Calculated properties

* La2MgIrO6 (R-3): r2SCAN sunlight absorbed by an opaque piece 84 %, daylight through a 10 nm film 89 %, mean interband ε2 from 800 to 2500 nm 1.8
* BaMo6Te3S3 (P-6): r2SCAN+rVV10 sunlight absorbed by an opaque piece 60 %, daylight through a 10 nm film 28 %, width of hyperbolic range 0.44 eV, mean interband ε2 from 800 to 2500 nm 1.6
* LaPS (Pnma): r2SCAN sunlight absorbed by an opaque piece 68 %, daylight through a 10 nm film 53 %, width of hyperbolic range 0.00 eV, mean interband ε2 from 800 to 2500 nm 6.2
* hafnium nickel germanide (HfNiGe) (Pnma): r2SCAN sunlight absorbed by an opaque piece 47 %, daylight through a 10 nm film 24 %, width of hyperbolic range 0.00 eV, mean interband ε2 from 800 to 2500 nm 33
* palladium sulfide (PdS) (P4_2/mmc): r2SCAN sunlight absorbed by an opaque piece 57 %, daylight through a 10 nm film 23 %, width of hyperbolic range 0.00 eV, mean interband ε2 from 800 to 2500 nm 3.0
* CsCdBi intermetallic (P4/nmm): r2SCAN+rVV10 sunlight absorbed by an opaque piece 62 %, daylight through a 10 nm film 25 %, width of hyperbolic range 0.12 eV, mean interband ε2 from 800 to 2500 nm 3.0
* lutetium mercury nitride (Lu3HgN) (Pm-3m): r2SCAN sunlight absorbed by an opaque piece 55 %, daylight through a 10 nm film 21 %, mean interband ε2 from 800 to 2500 nm 14
* strontium copper silver nitride (Sr4CuAgN2) (Amm2): r2SCAN sunlight absorbed by an opaque piece 56 %, daylight through a 10 nm film 40 %, width of hyperbolic range 0.51 eV, mean interband ε2 from 800 to 2500 nm 8.5
* Ag2SnSe2 (C2/c): r2SCAN+rVV10 sunlight absorbed by an opaque piece 53 %, daylight through a 10 nm film 21 %, width of hyperbolic range 0.00 eV, mean interband ε2 from 800 to 2500 nm 6.8
* magnesium gallium antimonide (MgGaSb) (Pnma): r2SCAN sunlight absorbed by an opaque piece 41 %, daylight through a 10 nm film 8 %, width of hyperbolic range 0.00 eV, mean interband ε2 from 800 to 2500 nm 12
* lanthanum ruthenium hydride (LaRuH5) (P2_1/m): r2SCAN sunlight absorbed by an opaque piece 71 %, daylight through a 10 nm film 58 %, width of hyperbolic range 0.11 eV, mean interband ε2 from 800 to 2500 nm 6.3
* magnesium aluminum germanide (MgAl2Ge2) (P-3m1): r2SCAN sunlight absorbed by an opaque piece 53 %, daylight through a 10 nm film 18 %, width of hyperbolic range 0.00 eV, mean interband ε2 from 800 to 2500 nm 0.60
* Sr2CuIO6 (I4/m): r2SCAN sunlight absorbed by an opaque piece 78 %, daylight through a 10 nm film 67 %, width of hyperbolic range 0.00 eV, mean interband ε2 from 800 to 2500 nm 5.4
* strontium aluminum phosphide (SrAlP) (Pnma): r2SCAN sunlight absorbed by an opaque piece 64 %, daylight through a 10 nm film 36 %, width of hyperbolic range 0.00 eV, mean interband ε2 from 800 to 2500 nm 6.7
* chalcopyrite TlCuS2: r2SCAN sunlight absorbed by an opaque piece 66 %, daylight through a 10 nm film 53 %, width of hyperbolic range 0.00 eV, mean interband ε2 from 800 to 2500 nm 12
* niobium antimonide (NbSb2) (C2/m): r2SCAN sunlight absorbed by an opaque piece 51 %, daylight through a 10 nm film 20 %, width of hyperbolic range 0.00 eV, mean interband ε2 from 800 to 2500 nm 17